Formula & Case & Functional & Remark & per-cell infrared absorption intensity for light polarized normal to the surface [km/mol] \\
\hline
amorphous SiO$_2$ with 4.1 OH/nm² & band of the rock of CH3 bonded to C (mixed with the rock of CH3 bonded to N; C-C stretch of CH3 bonded to C; the highest in wavenumber of 3 such; 3 modes per cell) at the reacting site before the step O-H* + O-Hf(NEtMe)3* → (O)2Hf(NEtMe)2* + HNEtMe (earlier: Hf(NEtMe)4 binds at O-H and loses NEtMe as HNEtMe), 1.5 nm² cell & rev-vdW-DF2 & not checked against measurements; one small patch, and a learned potential made the glass & 2.4 \\